Computed values

With r2SCAN+rVV10, we obtain for ZnCs2Br4 (Pnma, orthorhombic) a lowest optical phonon frequency ω_opt(Γ) of 17 cm^-1 and a highest zone-centre vibrational frequency including the LO shift of 235 cm^-1.